Calculated properties

Q: What does HISS give for one N atom replacing one O atom in amorphous In-Zn oxide (In:Zn atomic ratio 1:2) (O site, originally CN = 4 with r(Zn–O) = 1.96, 2.03 Å and r(In–O) = 2.06, 2.46 Å) (remark: a learned potential made the glass; not checked against measurements, and a related check on crystals missed; one site in one model)?
A: The (+1/-1) defect level below the bottom of the conduction band is 0.92 eV and the (+1/-1) defect level above the top of the valence band is 1.91 eV.

Q: What does LAK on r²SCAN geometries give for an O atom (bonded to 4 In at 2.13 to 2.28 Å) in amorphous indium gallium zinc oxide with an atomic ratio of In:Ga:Zn = 2:3:1 (pristine structure from quench run 2) (remark: such values missed their lab check; a learned potential made the glass)?
A: The electric quadrupole coupling constant C_Q of the O-17 nucleus is 3.78 MHz.